Calculated properties

- AlGaN with 90% Al content doped with 10^19.5 cm⁻³ of silicon and grown at 1300 °C under Δμ(N) = −1.1 eV: VASP (PBEsol, Makov-Payne) log10 of the free electrons per cm³ 19.23, log10 of the fixed negative charges per cm³ 18.35, supersaturation of the donor 0.174 eV
- 10^17.5 cm⁻³ Si in AlGaN with 89.5% Al, grown at 1300 °C and Δμ(N) = −1 eV: HSE (32% exact exchange) defect energies with charge neutrality log10 of the free electrons per cm³ 17.02, log10 of the fixed negative charges per cm³ 17.03, supersaturation of the donor -0.102 eV
- AlGaN with 79% Al content doped with 10^19 cm⁻³ of silicon and grown at 810 °C under Δμ(N) = −1.1 eV: HSE (32% exact exchange) defect energies with charge neutrality log10 of the free electrons per cm³ 15.39, supersaturation of the donor 0.507 eV
- AlGaN with 30% Al content doped with 10^19.45 cm⁻³ of silicon and grown at 1150 °C under Δμ(N) = −1 eV: our DFT code (r2SCAN, Freysoldt) log10 of the free electrons per cm³ 19.45, supersaturation of the donor 0.220 eV
- AlGaN with 86% Al content doped with 10^17.6 cm⁻³ of silicon and grown at 1300 °C under Δμ(N) = −1 eV: our DFT code (r2SCAN, Freysoldt) log10 of the free electrons per cm³ 17.39, log10 of the fixed negative charges per cm³ 16.7, supersaturation of the donor -0.313 eV
- 10^17.5 cm⁻³ Si in AlGaN with 88.5% Al, grown at 1300 °C and Δμ(N) = −1 eV: our DFT code (r2SCAN, Freysoldt) log10 of the free electrons per cm³ 17.28, log10 of the fixed negative charges per cm³ 16.7, supersaturation of the donor -0.342 eV
- 10^17.7 cm⁻³ Si in AlGaN with 88% Al, grown at 1100 °C and Δμ(N) = −1 eV: VASP (PBEsol, Makov-Payne) log10 of the free electrons per cm³ 17.49, log10 of the cation vacancies per cm³, bound ones included 12.33, supersaturation of the donor -0.395 eV
- AlGaN with 38% Al content doped with 10^18 cm⁻³ of silicon and grown at 1300 °C under Δμ(N) = −1 eV: our DFT code (r2SCAN, Freysoldt) log10 of the free electrons per cm³ 17.84, log10 of the cation vacancies per cm³, bound ones included 8.294, supersaturation of the donor -0.797 eV